Simulation summary

With MACE-MPA-0 (machine-learned potential), we obtain for In4Te2SeS (Pm) a lowest optical phonon at the zone centre (negative if imaginary) of 32.09 cm⁻¹.
With PET-OMat-S (machine-learned potential), we obtain for NaInS2 (R-3m) a lowest optical phonon at the zone centre (negative if imaginary) of 113.9 cm⁻¹.
Calculations on CuPt-ordered InP0.5As0.5 with PBEsol yield a lowest optical phonon at the zone centre (negative if imaginary) of 46.02 cm⁻¹.
With PBE, we obtain for MgCl2 (P42/mnm) a lowest optical phonon at the zone centre (negative if imaginary) of 25.14 cm⁻¹, a mean electronic relative permittivity of 2.973, a long-wavelength refractive index (mean over directions) of 1.724 and a birefringence (extraordinary less ordinary index) of 0.012. Experimentally, MgCl2 (chloromagnesite) has a refractive index of 1.675 (at 589 nm, anisotropic crystal).
With r2SCAN, we obtain for a sheet of ZrPI (strained +1% along both in-plane axes) a lowest optical phonon at the zone centre (negative if imaginary) of 81.53 cm⁻¹.
With PBE, we obtain for BaSrZr2S6 (P-6m2) a lowest optical phonon at the zone centre (negative if imaginary) of -104.7 cm⁻¹.
Calculations on grattarolaite (Fe3PO7) (-2.25% equibiaxial strain in (0001)) with PBEsol (remark: not the ground state) yield a lowest optical phonon at the zone centre (negative if imaginary) of -37.23 cm⁻¹.
With MEAM (force field), we obtain for MnFe3 (Pm-3m) ((001) biaxial strain, ε∥ = +1.5%, ε⊥ = 0) a lowest optical phonon at the zone centre (negative if imaginary) of 123.0 cm⁻¹.
With PBE, we obtain for TaNbC2 (P4/mmm) a lowest optical phonon at the zone centre (negative if imaginary) of 176.3 cm⁻¹.
With PET-MAD-S 1.6 (machine-learned potential), we obtain for TiSiN (I-4m2) a lowest optical phonon at the zone centre (negative if imaginary) of -380.6 cm⁻¹.
Calculations on K3AgCr2O8 (P-3m1) (keeping the K3NaCr2O8 lattice) with PBE yield a lowest optical phonon at the zone centre (negative if imaginary) of 14.79 cm⁻¹, a mean electronic relative permittivity of 3.577, a long-wavelength refractive index (mean over directions) of 1.891 and a birefringence (extraordinary less ordinary index) of -0.080.
With PET-OMAD-S+D3(BJ) (machine-learned potential), we obtain for InAlPSb (Pmm2) (uniaxial strain ε = -1% along [001]) a lowest optical phonon at the zone centre (negative if imaginary) of 54.99 cm⁻¹.
Calculations on ordered GaSb0.75P0.25 (P-43m) with MACE-MPA-0 (machine-learned potential) yield a lowest optical phonon at the zone centre (negative if imaginary) of 59.96 cm⁻¹.
Calculations on ordered W0.5Mo0.5 (Cmmm) with LDA yield a lowest optical phonon at the zone centre (negative if imaginary) of 144.1 cm⁻¹.
Calculations on InLiO (P4/mmm) (+1.6% equibiaxial strain in (110)) with PET-MAD-S 1.6 (machine-learned potential) yield a lowest optical phonon at the zone centre (negative if imaginary) of 139.0 cm⁻¹.
Calculations on SrZrO3 (Pm-3m) (at 5 GPa) with PBE yield a lowest optical phonon at the zone centre (negative if imaginary) of -74.38 cm⁻¹.
With MACE-MPA-0 (machine-learned potential), we obtain for ScGaAlN3 (P3m1) a lowest optical phonon at the zone centre (negative if imaginary) of 111.8 cm⁻¹.
With PET-OMat-S (machine-learned potential), we obtain for TaNiAl2 (I4/mmm) a lowest optical phonon at the zone centre (negative if imaginary) of 40.56 cm⁻¹.
With PET-OMat-S (machine-learned potential), we obtain for ScGa4Al3N8 (Pm) a lowest optical phonon at the zone centre (negative if imaginary) of 109.7 cm⁻¹.
With PBE+D3, we obtain for Li2InPb (Fm-3m) a lowest optical phonon at the zone centre (negative if imaginary) of 71.20 cm⁻¹.
With PET-MAD-S 1.6+D3(BJ) (machine-learned potential), we obtain for Janus SnSSe (P3m1) (-1.5% biaxial strain in the (0001) plane) a lowest optical phonon at the zone centre (negative if imaginary) of 141.9 cm⁻¹.
With r2SCAN+rVV10, we obtain for BAs (P63/mmc) (+4.5% uniaxial strain along [11-20]) a lowest optical phonon at the zone centre (negative if imaginary) of 30.04 cm⁻¹.
With PBEsol, we obtain for ordered Zr0.75Hf0.25 (Pm-3m) a lowest optical phonon at the zone centre (negative if imaginary) of 101.3 cm⁻¹.
Calculations on HfZrN2 (P4/mmm) (-1% uniaxial strain along [100]) with SevenNet-0 (machine-learned potential) yield a lowest optical phonon at the zone centre (negative if imaginary) of -56.45 cm⁻¹.
With rSCAN, we obtain for cubic SrF2 (Fm-3m) (remark: doubtful) a lowest optical phonon at the zone centre (negative if imaginary) of 227.8 cm⁻¹.
With LDA, we obtain for CuInTe2 (P3m1) a lowest optical phonon at the zone centre (negative if imaginary) of 27.28 cm⁻¹.
With PET-OMat-S (machine-learned potential), we obtain for Ge5C3 (P-43m) a lowest optical phonon at the zone centre (negative if imaginary) of 135.7 cm⁻¹.
Calculations on BiSb (R3m) with MACE-MPA-0 (machine-learned potential) (remark: doubtful: it relaxed to a cell whose proportions differ from the given one's by over 8%) yield a lowest optical phonon at the zone centre (negative if imaginary) of 102.6 cm⁻¹.
Calculations on Sn4GeS5Se5 (P3m1) with PET-OMat-S+D3(BJ) (machine-learned potential) yield a lowest optical phonon at the zone centre (negative if imaginary) of 11.90 cm⁻¹.
Calculations on In2AlAs3 (Imm2) (keeping the In2AlP3 lattice) with PBEsol yield a lowest optical phonon at the zone centre (negative if imaginary) of 40.40 cm⁻¹.
With WC, we obtain for zincblende AlAs (F-43m) (+1% equibiaxial strain in (001)) a lowest optical phonon at the zone centre (negative if imaginary) of 348.5 cm⁻¹.
With GFN1-xTB (tight binding), we obtain for Mo3AgS3 (P63/m) a lowest optical phonon at the zone centre (negative if imaginary) of -75.25 cm⁻¹.